First-principles data

| Formula | Symmetry | Case | Method | Remark | Result |
|---|---|---|---|---|---|
| YAg₇O₁₂ | Im-3 | - | DFT-PBEsol | - | density of states within about 0.4 eV of the Fermi level 0.356 states/eV per atom |
| ordered Hf₀.₂Ti₀.₈C | R-3m | uniaxial [11-20] strain of -3% | DFT-PBEsol | - | volume 10.2 Å³ per atom |
| Yb₄Sb₂O | I4/mmm | - | DFT-HSE06 | - | onset of strong absorption (10 per μm) 2.275 eV; reflectance at 589 nm 29.45 %; refractive index at 589 nm 3.341; extinction coefficient at 589 nm 0.309; refractive index at 193 nm 1.590; extinction coefficient at 193 nm 1.766 |
| MgAlBr₆ | Fm-3m | - | DFT-r2SCAN | - | volume 33.6 Å³ per atom |
| ordered NbSe₀.₅S₀.₅ | Cm | - | SevenNet-l3i5 (machine-learned potential) | - | shear modulus (Hill average) 41.95 GPa; Young's modulus (Hill average) 114.2 GPa; highest zone-centre vibration of the computed cell 279.0 cm⁻¹; energy relative to the Pmm2 order with 25% unlike pairs -0.468 meV/atom; Poisson's ratio (Hill average) 0.362; longitudinal speed of sound in a polycrystal 5.213 km/s |
| RhPd3 | Pmmn | - | HSE12s | - | calculated band gap 0.00 eV |
| SrTiPb₂O₆ | F-43m | - | DFT-PBEsol | doubtful | hole mass (harmonic mean over directions) 1.334 m_e |
| HfPdFeGa | F-43m | - | WC | not the ground state; doubtful: the run may have ended in a false, metastable or unconverged electronic or spin state | density of states within about 0.2 eV of the Fermi level 1.033 states/eV per atom; mean Fermi velocity 2.790 10⁵ m/s; spin polarisation near the Fermi level -11.06 %; largest spin moment on one atom 1.293 μB |
| ordered Si₀.₅Ge₀.₅ | P-6m2 | biaxially strained by +1.5% in the (10-10) plane | GFN1-xTB (tight binding) | - | energy relative to the unstrained cell 4.623 meV/atom; mean in-plane stress, positive in tension 2.061 GPa |
| Ga2SSe2 | Cc | - | DFT-HSE06 | - | calculated band gap 2.64 eV |
| CoCu₃ | Pmmn | - | DFT-PBEsol | not the ground state | density of states within about 0.2 eV of the Fermi level 1.396 states/eV per atom; spin polarisation near the Fermi level -76.58 %; largest spin moment on one atom 1.440 μB |
| SrCu₂GeO₄ | I-42m | - | DFT-PBEsol | - | energy of formation -1.54 eV per atom |
| Rh₂Pd₃ | R-3m | - | TPSS | - | density of states within about 0.2 eV of the Fermi level 1.755 states/eV per atom |
| MgCu2TiTe4 | I-42m | - | WC | - | calculated band gap 0.46 eV |
| Ga₄Al₃PAs₆ | R3m | - | DFT-HSE06 | - | energy of formation -0.55 eV per atom |
| Ru₅Co₂Ni₅ | C2/m | - | DFT-PBEsol | - | net moment 0.17 μB per atom |